{"compound": "MgTaGe", "space_group": "P4/nmm", "method": "DFT (PBEsol)", "K0 [GPa]": 105}
{"compound": "Mg2Sc2RhAg3", "space_group": "I4/mmm", "method": "PET-MAD-S 1.6 (machine-learned potential)", "K0 [GPa]": 82}
{"compound": "Mg₃AuZn₈", "space_group": "R3m", "method": "PET-OMAD-S (machine-learned potential)", "K0 [GPa]": 82}
{"compound": "ScCuOS", "space_group": "P4/nmm", "method": "MACE-MPA-0+D3(BJ) (machine-learned potential)", "K0 [GPa]": 125}
{"compound": "In₅Ga₂N₇", "space_group": "I4̄m2", "method": "GFN1-xTB (tight binding)", "K0 [GPa]": 83}
{"compound": "MoRh2Co", "space_group": "I4/mmm", "method": "PET-OMat-S (machine-learned potential)", "K0 [GPa]": 219}
{"compound": "TiNbO₄", "space_group": "I4₁md", "method": "DFT (PBEsol)", "K0 [GPa]": 230}
{"compound": "Cs₂CdNiF₆", "space_group": "Fm3̄m", "method": "r2SCAN meta-GGA", "remark": "not the ground state", "K0 [GPa]": 74}
{"compound": "IrNi₂Sb₆", "space_group": "P3̄1m", "method": "DFT (PBEsol)", "K0 [GPa]": 110}
{"compound": "Ga₃Al₃B₂P₈", "space_group": "R3m", "method": "PET-OMat-S (machine-learned potential)", "K0 [GPa]": 89}
{"compound": "IrPdNi₂Si₂", "space_group": "P4mm", "method": "SevenNet-l3i5 (machine-learned potential)", "K0 [GPa]": 251}
{"compound": "Zr₄NiCu", "space_group": "P4/mcc", "method": "EAM (force field)", "K0 [GPa]": 118}
{"compound": "W₃CoNiAl₃", "space_group": "P6̄2c", "method": "SevenNet-0 (machine-learned potential)", "K0 [GPa]": 176}
{"compound": "Cu3AgGe2S6", "space_group": "P1", "method": "PET-OMAD-S (machine-learned potential)", "K0 [GPa]": 76}
{"compound": "AgBiOSe", "space_group": "P4/nmm", "method": "MACE-MPA-0 (machine-learned potential)", "K0 [GPa]": 71}
{"compound": "Pb₂SrCaTe₄", "space_group": "P2/m", "method": "r2SCAN meta-GGA", "K0 [GPa]": 40}
{"compound": "Cr₉CoIr₂", "space_group": "Immm", "method": "MACE-MPA-0 (machine-learned potential)", "K0 [GPa]": 167}
{"compound": "La₂LuScO₆", "space_group": "P6̄m2", "method": "SevenNet-0 (machine-learned potential)", "K0 [GPa]": 139}
{"compound": "Pd₃CuZn", "space_group": "Cmcm", "method": "PET-OMat-S (machine-learned potential)", "K0 [GPa]": 148}
{"compound": "Be₃ZnTe₃S", "space_group": "R3m", "method": "PET-MAD-S 1.6 (machine-learned potential)", "K0 [GPa]": 60}
{"compound": "TlCdSbBr₆", "space_group": "P312", "method": "MACE-MPA-0+D3(BJ) (machine-learned potential)", "K0 [GPa]": 23}
{"compound": "Pb₃SrO₄", "space_group": "Cmmm", "method": "DFT (PBEsol)", "K0 [GPa]": 98}
{"compound": "Sr2CaPbSe4", "space_group": "P2/m", "method": "MACE-MPA-0 (machine-learned potential)", "K0 [GPa]": 44}
{"compound": "Hf₃UN₄", "space_group": "Pm3̄m", "method": "HISS", "K0 [GPa]": 281}